Simulation summary

GGA-PBEsol predicts that NbO9Sr3TaZn (space group P3m1, #156) (remark: doubtful: the cell and its end members may not have kept one structure) has an enthalpy of mixing ΔH_mix from the P-3m1 end members Sr3ZnTa2O9 and Sr3ZnNb2O9 of -0.291 meV atom⁻¹.